When Ba4MgZnIr2O12 in P21/m is calculated with DFT (r2SCAN), the maximum on-site magnetic moment is 1.13 μB, the magnetization is 0.00 T and the energy of the lowest non-ferromagnetic order relative to the ferromagnetic state is -34 meV per magnetic atom.
We ran DFT (r2SCAN) on Co3ZnGa3 in Pmm2 and found that its maximum on-site magnetic moment is 1.07 μB, its magnetization is 0.01 T and its absolute value of the spin polarization at E_F is 1 %.
When MnRuGa in I-4m2 is calculated with DFT (r2SCAN), the maximum on-site magnetic moment is 3.60 μB, the magnetization is 0.00 T, the absolute value of the spin polarization at E_F is 0.00 % and the energy of the lowest non-ferromagnetic order relative to the ferromagnetic state is -223 meV per magnetic atom. In experiments on MnRuGa (C1_b half-Heusler, F-43m), the saturation moment per atom is 0.1 μB.
When FeGa2S5 in P2/c is calculated with r²SCAN+rVV10 (remark: the magnetic order is undecided), the maximum on-site magnetic moment is 2.29 μB and the magnetization is 0.00 T.
When Cu2Ni3S4 in P-3m1 is calculated with r²SCAN+rVV10, the maximum on-site magnetic moment is 1.30 μB and the magnetization is 0.00 T.
When Mn2ZnAl in Fm-3m is calculated with DFT (r2SCAN), the maximum on-site magnetic moment is 3.53 μB, the magnetization is 1.43 T, the absolute value of the spin polarization at E_F is 39 % and the energy of the lowest non-ferromagnetic order relative to the ferromagnetic state is 12 meV per magnetic atom.
When AuV3O6 in Pmn21 is calculated with r²SCAN+U (remark: the magnetic order is undecided), the maximum on-site magnetic moment is 1.03 μB, the magnetization is 0.33 T, the absolute value of the spin polarization at E_F is 77 % and the energy of the lowest non-ferromagnetic order relative to the ferromagnetic state is 0.0 meV per magnetic atom.
We ran r²SCAN+rVV10 on AgNiPS4 in P1 and found that its maximum on-site magnetic moment is 1.40 μB, its magnetization is 0.00 T, its absolute value of the spin polarization at E_F is 0.00 % and its energy of the lowest non-ferromagnetic order relative to the ferromagnetic state is -48 meV per magnetic atom.
We ran DFT (r2SCAN) on Mg2Fe6Ni6As7 in P-6 and found that its maximum on-site magnetic moment is 2.61 μB, its magnetization is 0.20 T, its absolute value of the spin polarization at E_F is 9 % and its energy of the lowest non-ferromagnetic order relative to the ferromagnetic state is -58 meV per magnetic atom.
We ran DFT (r2SCAN) on Ni3Pd9B2 in P-3m1 and found that its maximum on-site magnetic moment is 1.30 μB, its magnetization is 0.00 T, its absolute value of the spin polarization at E_F is 0.00 % and its energy of the lowest non-ferromagnetic order relative to the ferromagnetic state is -23 meV per magnetic atom.
We ran r²SCAN+U on MnScThO5 in Pc (remark: the magnetic order is undecided) and found that its maximum on-site magnetic moment is 3.38 μB.
When FeTiSnO6 in P-421m is calculated with r²SCAN+U+rVV10 (remark: the magnetic order is undecided), the maximum on-site magnetic moment is 3.39 μB, the magnetization is 0.00 T and the energy of the lowest non-ferromagnetic order relative to the ferromagnetic state is -55 meV per magnetic atom.